| formula | space group | theory | result |
|---|---|---|---|
| Au4 Ge4 La3 | C2/m | DFT (r2SCAN) | imaginary dielectric function ε2 (interband only) at 3 eV 13; imaginary dielectric function ε2 (interband only) at 5 eV 8.9 |
| Al1 Au4 In3 Sr2 | P-4m2 | DFT (r2SCAN) | imaginary dielectric function ε2 (interband only) at 0.5 eV 103; imaginary dielectric function ε2 (interband only) at 0.75 eV 43; imaginary dielectric function ε2 (interband only) at 1 eV 32; imaginary dielectric function ε2 (interband only) at 1.25 eV 24; imaginary dielectric function ε2 (interband only) at 1.5 eV 22; imaginary dielectric function ε2 (interband only) at 2 eV 18 |
| In4 Ni1 Yb1 | Cmcm | DFT (r2SCAN) | imaginary dielectric function ε2 (interband only) at 0.5 eV 101; imaginary dielectric function ε2 (interband only) at 0.75 eV 53; imaginary dielectric function ε2 (interband only) at 1 eV 40; imaginary dielectric function ε2 (interband only) at 1.25 eV 38; imaginary dielectric function ε2 (interband only) at 1.5 eV 32; imaginary dielectric function ε2 (interband only) at 2 eV 25 |
| Ni2RhP | Cmcm | DFT (r2SCAN) | imaginary dielectric function ε2 (interband only) at 0.5 eV 99; imaginary dielectric function ε2 (interband only) at 0.75 eV 68; imaginary dielectric function ε2 (interband only) at 1 eV 39; imaginary dielectric function ε2 (interband only) at 1.25 eV 27; imaginary dielectric function ε2 (interband only) at 1.5 eV 21; imaginary dielectric function ε2 (interband only) at 2 eV 20 |
| Ca8 Cu1 In2 | C2/m | DFT (r2SCAN) | imaginary dielectric function ε2 (interband only) at 3 eV 5.0; imaginary dielectric function ε2 (interband only) at 5 eV 3.4 |
| Ba1 Pt1 | Cmcm | DFT (r2SCAN) | imaginary dielectric function ε2 (interband only) at 3 eV 13; imaginary dielectric function ε2 (interband only) at 5 eV 5.6 |
| Ge1 Ir1 Si2 Sr1 | I4mm | DFT (r2SCAN) | imaginary dielectric function ε2 (interband only) at 3 eV 14; imaginary dielectric function ε2 (interband only) at 5 eV 8.8 |
| Pt1 Y2 Zn5 | Cmcm | DFT (r2SCAN) | imaginary dielectric function ε2 (interband only) at 3 eV 7.3; imaginary dielectric function ε2 (interband only) at 5 eV 6.9 |
| Ca1 Ru1 Si1 | P4/nmm | DFT (r2SCAN) | imaginary dielectric function ε2 (interband only) at 0.5 eV 2.2; imaginary dielectric function ε2 (interband only) at 0.75 eV 13; imaginary dielectric function ε2 (interband only) at 1 eV 42; imaginary dielectric function ε2 (interband only) at 1.25 eV 26; imaginary dielectric function ε2 (interband only) at 1.5 eV 17; imaginary dielectric function ε2 (interband only) at 2 eV 12 |
| Ag3 Fe1 O4 | I-42m | r²SCAN+U | imaginary dielectric function ε2 (interband only) at 0.5 eV 37; imaginary dielectric function ε2 (interband only) at 0.75 eV 22; imaginary dielectric function ε2 (interband only) at 1 eV 7.3; imaginary dielectric function ε2 (interband only) at 1.25 eV 3.0; imaginary dielectric function ε2 (interband only) at 1.5 eV 1.6; imaginary dielectric function ε2 (interband only) at 2 eV 0.78 |
| 5H-CaAlSi | - | DFT (r2SCAN) | imaginary dielectric function ε2 (interband only) at 0.5 eV 40; imaginary dielectric function ε2 (interband only) at 0.75 eV 19; imaginary dielectric function ε2 (interband only) at 1 eV 11; imaginary dielectric function ε2 (interband only) at 1.25 eV 12; imaginary dielectric function ε2 (interband only) at 1.5 eV 11; imaginary dielectric function ε2 (interband only) at 2 eV 9.0 |
| LaAu4In3 | R-3m | DFT (r2SCAN) | imaginary dielectric function ε2 (interband only) at 0.5 eV 62; imaginary dielectric function ε2 (interband only) at 0.75 eV 53; imaginary dielectric function ε2 (interband only) at 1 eV 48; imaginary dielectric function ε2 (interband only) at 1.25 eV 42; imaginary dielectric function ε2 (interband only) at 1.5 eV 31; imaginary dielectric function ε2 (interband only) at 2 eV 24 |
| Ge2 La1 Li1 | Pnma | DFT (r2SCAN) | imaginary dielectric function ε2 (interband only) at 3 eV 19; imaginary dielectric function ε2 (interband only) at 5 eV 7.9 |
| B1 Hf2 Ni2 Rh4 | I4/mmm | DFT (r2SCAN) | imaginary dielectric function ε2 (interband only) at 3 eV 20; imaginary dielectric function ε2 (interband only) at 5 eV 11 |
| Co1 Ga4 Ni2 Sc1 | R-3m | DFT (r2SCAN) | imaginary dielectric function ε2 (interband only) at 0.5 eV 67; imaginary dielectric function ε2 (interband only) at 0.75 eV 45; imaginary dielectric function ε2 (interband only) at 1 eV 30; imaginary dielectric function ε2 (interband only) at 1.25 eV 24; imaginary dielectric function ε2 (interband only) at 1.5 eV 20; imaginary dielectric function ε2 (interband only) at 2 eV 14 |
| Br1 F2 K1 Pd1 | Cmcm | DFT (r2SCAN) | imaginary dielectric function ε2 (interband only) at 0.5 eV 0.03; imaginary dielectric function ε2 (interband only) at 0.75 eV 2.3; imaginary dielectric function ε2 (interband only) at 1 eV 13; imaginary dielectric function ε2 (interband only) at 1.25 eV 6.7; imaginary dielectric function ε2 (interband only) at 1.5 eV 5.7; imaginary dielectric function ε2 (interband only) at 2 eV 1.6 |
| Al2 Ca1 In2 Ir1 | Pmma | DFT (r2SCAN) | imaginary dielectric function ε2 (interband only) at 0.5 eV 30; imaginary dielectric function ε2 (interband only) at 0.75 eV 19; imaginary dielectric function ε2 (interband only) at 1 eV 16; imaginary dielectric function ε2 (interband only) at 1.25 eV 10; imaginary dielectric function ε2 (interband only) at 1.5 eV 16; imaginary dielectric function ε2 (interband only) at 2 eV 27 |
| Ag1 Nb1 Ni4 | F-43m | DFT (r2SCAN) | imaginary dielectric function ε2 (interband only) at 3 eV 20; imaginary dielectric function ε2 (interband only) at 5 eV 6.7 |
| Ir2 La2 Mg1 | P4/mbm | DFT (r2SCAN) | imaginary dielectric function ε2 (interband only) at 3 eV 16; imaginary dielectric function ε2 (interband only) at 5 eV 7.9 |
| Ge4 Pd6 Y1 | P-6m2 | DFT (r2SCAN) | imaginary dielectric function ε2 (interband only) at 3 eV 11; imaginary dielectric function ε2 (interband only) at 5 eV 7.8 |
| Ni1 Sn2 Sr1 | R-3m | DFT (r2SCAN) | imaginary dielectric function ε2 (interband only) at 3 eV 10; imaginary dielectric function ε2 (interband only) at 5 eV 8.8 |
| Au2 Ge1 Pd3 | Cmmm | DFT (r2SCAN) | imaginary dielectric function ε2 (interband only) at 3 eV 9.5; imaginary dielectric function ε2 (interband only) at 5 eV 6.8 |
| Hf1 P4 Pd4 Zr2 | Pm | DFT (r2SCAN) | imaginary dielectric function ε2 (interband only) at 0.5 eV 17; imaginary dielectric function ε2 (interband only) at 0.75 eV 22; imaginary dielectric function ε2 (interband only) at 1 eV 25; imaginary dielectric function ε2 (interband only) at 1.25 eV 23; imaginary dielectric function ε2 (interband only) at 1.5 eV 24; imaginary dielectric function ε2 (interband only) at 2 eV 22 |
| B2 Fe1 Ru1 Y1 | I-4m2 | DFT (r2SCAN) | imaginary dielectric function ε2 (interband only) at 3 eV 15; imaginary dielectric function ε2 (interband only) at 5 eV 8.2 |